{"compound": "monoclinic HfO2", "space_group": "P2_1/c, No. 14", "system": "point defect N_{O}, O sublattice position coordinated by 3 Hf atoms, mean separation 2.08 Å, total spin magnetization 1 μB (charge state +6), 0 μB (charge state +5), metastable state of the +5 defect", "method": "DD-r²SCAN", "remark": "it has rearranged away from the named sites; an unsure charge correction", "mass-weighted displacement ΔQ between the charge states (+6/+5) [amu^½ Å]": 3.64, "largest displacement of an atom between the charge states (+6/+5) [Å]": 0.43}